| Compound | Space group | System | Functional | Electron effective mass m* [mₑ] |
|---|---|---|---|---|
| InGa4AlN6 | Cm, No. 8 | (010) in-plane biaxial strain of +2%, no out-of-plane cell relaxation | PBEsol | 0.14 |